Task: estimate the r2SCAN-D4//ωB97X-D3(BJ) result for the reaction GeHFCl(g) + e⁻ → GeFCl⁻(g) + H(g) (remark: not checked against measurements).
Answer: 0 K thermochemical threshold energy 0.07 eV

Q: What does HSE give for a near-interfacial V_Si center in a SiO2-on-Si(110) stack (2.9 Å into the Si from interface 1, at a site bonded to 4 Si) (remark: one site in one model; a nearby site is lower; a lower state of another sort isn't counted; this method missed its lab check)?
A: The disproportionation energy U_eff for 2 D^q → D^(q+1) + D^(q−1), q = 0 is 0.72 eV and the disproportionation energy U_eff for 2 D^q → D^(q+1) + D^(q−1), q = -1 is 0.36 eV.

Task: estimate the PBEsol on r2SCAN geometries result for 1/2[1-10](111) slip in Ge [Fd-3m, no. 227] (in the shuffle set, under 3% compressive strain along the plane's normal, counting the work against that constant stress) (remark: not checked against measurements).
Answer: unstable stacking energy, atoms relaxed laterally as well as along the fault normal 1109 mJ/m²

Task: estimate the r2SCAN+rVV10 result for hexafluorobutadiene adsorbed on Si(111), with one CH3 on each top Si atom (coverage 0.87 per nm², intact).
Answer: shortest nonbonded F···H distance between adsorbate F and surface H 2.61 Å

Task: estimate the RPBE on r2SCAN geometries result for Ir substituted at the W position in non-crystalline W36Si14N50 (mean over sites) (remark: not checked against measurements; a learned potential made the glass; some hops don't start from their lowest state; some hops end in hardly any well; the glass settled further at some sites; sites were chosen for an easy hop of the host's atom).
Answer: E_m (hop into adjacent W vacancy) 1.21 eV

Q: What does PBEsol ΔSCF on r2SCAN+rVV10 geometries give for an O atom (in C7H5O2Ru; bonded to C; one of 2 alike) of the adsorbed product of the step O-H* + RuCpEt(CO)2 → O-Ru(C5H5)(CO)2* + C2H6 on SiO2(101) (α-cristobalite, single SiOH: 4.9 nm⁻²) (coverage 0.61 per nm²) (remark: its lab check passed, but had no case like this; the product may have lower forms)?
A: The BE(O 1s) relative to E_vac of the surface prior to adsorption (single-line experimental calibration) is 539.48 eV and the O 1s CLS relative to the substrate component is 1.54 eV.

Q: What does DFT-LDA give for Sc-doped tetragonal (P42/nmc) Hf0.5Zr0.5O2 with Sc on 6.25% of cation sites and compensating vacancies on 1.56% of O sites (clamped to the polar phase's (111) plane at -1% biaxial strain, in its own lowest orientation, one quasi-random Hf15Zr15Sc2O63 cell) (remark: the same calculation in r2SCAN+rVV10 missed its lab check)?
A: The energy difference from the polar Pca2_1 film, E − E_film(Pca2_1) is 14.4 meV per formula unit.

Q: What does HSE06 on r2SCAN geometries give for an In atom (bonded to 6 O; 3.29 Å from the defect) at interstitial H (charge -1; as H on metal; nearest metals In at 1.8 Å, Ga at 2.4 Å, Zn at 2.6 Å, Zn at 2.7 Å and Ga at 3.3 Å) in amorphous phase of In-Ga-Zn-O with 1:1:4 cation stoichiometry (remark: such values missed their lab check, which had only other elements; a learned potential made the glass; usually not the lowest form at this charge)?
A: The C_Q(¹¹⁵In) is 208 MHz.